Computed values

1. HfZnGa2 [P4/mmm], on the lattice of TiZnGa2: r2SCAN meta-GGA density of states within about 0.2 eV of the Fermi level 0.209 states/eV per atom, mean Fermi velocity 10.03 10⁵ m/s, Drude plasma energy (mean over directions) 6.526 eV, Drude plasma energy (in the basal plane) 6.400 eV, Drude plasma energy (along c) 6.771 eV, resistivity times mean free path, ρλ (mean over directions) 13.36 10⁻¹⁶ Ω m²
2. copper zinc gallium telluride (CuZn2GaTe4) [No. 121], -0.8% biaxial strain in the (100) plane: MACE-MPA-0 (machine-learned potential) (remark: without LO-TO splitting) highest zone-center phonon 188 cm⁻¹